| formula | symmetry | case | theory | remark | defect formation enthalpy ΔHf [eV] |
|---|---|---|---|---|---|
| Zn2Ga3Al6 | R-3m | neutral Zn vacancy, 44-atom cell, from the pure elements | r²SCAN+D3(BJ) | - | 0.52 |
| K2NaInI4 | P2/m | neutral I-on-In antisite, 32-atom cell, from the pure elements | DFT-HSE06 | - | 1.36 |
| Ba2Cu4SnSb3 | P-4m2 | neutral missing Ba atom, relative to the pure elements, supercell of 30 atoms | r²SCAN+D3(BJ)-ATM | - | 4.17 |
| BaIr | P63/mmc | neutral C at an interstitial site, barium-rich, 32 atoms/cell | DFT-PBEsol | doubtful | 1.14 |
| WMoRu5Co | Amm2 | neutral missing Ru atom (site 1 of 3), relative to the pure elements, supercell of 32 atoms | PET-OMat-S (machine-learned potential) | - | 2.53 |
| MoIr7 | Fm-3m | neutral Mo on the Ir site (next to 12 Ir), iridium-rich, 32 atoms/cell | DFT-r2SCAN | doubtful | 0.00 |
| Zr5Ge2Sb | Fmmm | neutral Zr self-interstitial, relative to the pure elements, supercell of 32 atoms | DFT (LDA) | doubtful: it includes the strain energy of another functional's geometry | 2.96 |
| ordered Sn0.375Ge0.375Si0.25 | R3m | neutral missing Sn atom (next to 1 Ge and 3 Sn), relative to the pure elements, supercell of 32 atoms | DFT-PBEsol | - | 0.20 |